Nd2ThPN5 (space group I4/mcm)
functional: DFT (r2SCAN)
ΔE$_{f}$: -1.5 eV/atom